We ran DFT-PBEsol on a film with its surfaces parallel to the (111) planes of La$_{6}$In$_{2}$N (thickness: approx. 12 Å, indexing: ordered cell) and found that its average DOS within approximately ±0.2 eV of the Fermi level is 1.263 states/eV per atom.
We ran DFT-r2SCAN on a BaAu$_{5}$(10$\bar{1}$0) slab in No. 191 (16.0 Å thick layer) and found that its average DOS within approximately ±0.2 eV of the Fermi level is 0.339 states/eV per atom.
When the (110) surface of Rh2CoAl in Fm-3m (6.3 Å film) is calculated with DFT-PBEsol, the average DOS within approximately ±0.2 eV of the Fermi level is 1.289 states/eV per atom, the degree of spin polarisation around E$_{F}$ is -54.97 % and the max. atomic spin moment m$_{s}$ is 2.086 μB.
We ran vdW-DF on a TiTa$_{2}$W$_{2}$Mo$_{4}$(100) slab in No. 12 (12.8 Å thick layer) and found that its average DOS within approximately ±0.2 eV of the Fermi level is 0.779 states/eV per atom.
When an AuCu$_{2}$Sn$_{3}$(11$\bar{2}$0) slab in No. 148 (7.3 Å thick layer) is calculated with optB88-vdW, the average DOS within approximately ±0.2 eV of the Fermi level is 0.534 states/eV per atom.
When a TaNb$_{2}$Ge$_{6}$(001) slab in No. 21 (13.5 Å thick layer) is calculated with r²SCAN+D3(BJ), the average DOS within approximately ±0.2 eV of the Fermi level is 0.620 states/eV per atom.
We ran DFT-PBEsol on a CoNi$_{4}$Cu$_{5}$(100) slab in No. 12 (12.4 Å thick layer) and found that its average DOS within approximately ±0.2 eV of the Fermi level is 1.041 states/eV per atom, its degree of spin polarisation around E$_{F}$ is -62.57 % and its max. atomic spin moment m$_{s}$ is 1.723 μB.
We ran DFT-r2SCAN on Ba$_{2}$Mg$_{2}$Ga in No. 15 and found that its average DOS within approximately ±0.2 eV of the Fermi level is 0.593 states/eV per atom.
When NdAl2Ge2 in P-3m1 is calculated with TM, the average DOS within approximately ±0.2 eV of the Fermi level is 0.660 states/eV per atom, the degree of spin polarisation around E$_{F}$ is 64.27 % and the max. atomic spin moment m$_{s}$ is 3.125 μB.
When HfPd2Ag in P4/mmm is calculated with DFT-r2SCAN, the average DOS within approximately ±0.2 eV of the Fermi level is 0.300 states/eV per atom and the average v$_{F}$ is 7.139 10⁵ m/s.
When an ordered Rb$_{0.5}$K$_{0.5}$N$_{2}$(010) slab in No. 12 (6.7 Å thick layer) is calculated with DFT (LDA), the average DOS within approximately ±0.2 eV of the Fermi level is 0.670 states/eV per atom.
We ran OFR2 on Ru (ruthenium) in No. 166 and found that its average DOS within approximately ±0.2 eV of the Fermi level is 0.865 states/eV per atom and its average v$_{F}$ is 5.432 10⁵ m/s.